First-principles data

formula  functional  remark  Si-I distance in the transition state (breaking bond) [Å]  magnitude of the transition state's imaginary frequency (rigid slab) [cm-1]  net Bader charge on the adsorbate in the transition state [e]  zero-point correction to the forward barrier [eV]
the reaction SiBr2I* → SiBr2* + I* on Si-terminated hexagonal MoSi2(10-11)  rev-vdW-DF2  the surface itself rearranges  3.04  109  -0.42  -0.01
splitting of surface-bound SiBrI2 into surface-bound SiBrI and one iodine adatom on the silicon/titanium-terminated (131) face of C54 TiSi2 (a-axis shortest, c-axis longest)  rev-vdW-DF2  -  3.19  61  -0.81  -0.01
the reaction SiBrI2* → SiBrI* + I* on Si-terminated Mo3Si(110)  rev-vdW-DF2  -  3.35  64  -0.45  -0.01